Computed values

Within r2SCAN+SOC, the (0001) surface of Ag4In in R-3m (11.7 Å slab) (remark: doubtful: it includes the strain energy of another functional's geometry) is found to have a γ_surf of 1.0 J/m2.

Within HSE06, Br_Se in ordered CdS0.25Se0.25Te0.5 in Amm2 (1/4 substitution) (remark: doubtful: it includes the strain energy of another functional's geometry) is found to have a substitution energy E_sub of 0.9 eV.

TaPt2SeS4Te in Cm was studied in r2SCAN+D3(BJ), where its DOS within ~0.4 eV of EF equals 0.232 states/eV per atom and its alloy formation enthalpy from the Cm parent compounds TaPt2Se5Te and TaPt2S5Te equals -17.91 meV per atom.

Within LDA, Cu4Hg2Sn2Te7I in P1 (intermediate pair configuration) (remark: doubtful: it includes the strain energy of another functional's geometry) is found to have a binding energy Eb of the defect pair (negative for attraction) of -0.002 eV.

Neutral V_Pd in CaPdAu in C2/m (36-atom cell, μi = μi(pure element)) was studied in r2SCAN+D3(BJ) (remark: doubtful: it includes the strain energy of another functional's geometry), where its ΔEf equals 1.9 eV.

A freestanding sheet of Li2PdBr6 in P-31m (2 layers thick) was studied in HSEsol, where its ionization energy equals 7.9 eV.

Within LDA, Au8Ga2Sb in C2/m is found to have a V/N of 17 Å³/atom.

Ba3InSb2O9 in P-3m1 was studied in r2SCAN+D3(BJ), where its DOS within ~0.4 eV of EF equals 0.052 states/eV per atom.

The (110) surface of MgScIrNi in F-43m (8.8 Å slab) was studied in r²SCAN, where its DOS within ~0.2 eV of EF equals 0.416 states/eV per atom.

Neutral V_P (9-fold site) in CrNiP in P-62m (calculated in a cell of 27 atoms) was studied in HISS, where its DOS within ~0.4 eV of EF equals 0.222 states/eV per atom, its spin polarization P close to the Fermi level equals 22.64 %, its total magnetization of the cell equals 30.69 μB and its max. atomic spin moment ms equals 3.605 μB.

Within LDA, a freestanding sheet of romarchite (SnO) (2 layers thick) is found to have an ionization energy of 4.8 eV. Measurements on SnO (P4/nmm) find an ionisation energy of 4.65 eV (film, p-type, measured in air, photoelectron spectroscopy in air).

Within HSE06, Sr_K in K2HfTaO6 in Fm-3m (1/8 substitution) is found to have a substitution energy E_sub of -5.6 eV.

Within r2SCAN+SOC, the (110) surface of Sc2AgGa in P4/mmm (11.7 Å film) is found to have a computed bandgap energy of 0.0 eV.

Within MS0, the (100) surface of ordered Sc0.25In0.5Al0.25N in I-4 (9.6 Å slab) (remark: doubtful: it includes the strain energy of another functional's geometry) is found to have a γ_surf of 2.9 J/m2.

Neutral V_Si (site 2 of 4) in Co3Ni3Si4 in Pmm2 (30-atom cell, μi = μi(pure element)) was studied in r2SCAN+rVV10 (remark: doubtful: it includes the strain energy of another functional's geometry), where its ΔEf equals 2.6 eV.

Within SevenNet-l3i5 (machine-learned potential), RbBrF6 in R-3m is found to have a formation energy of -1.6 eV per atom.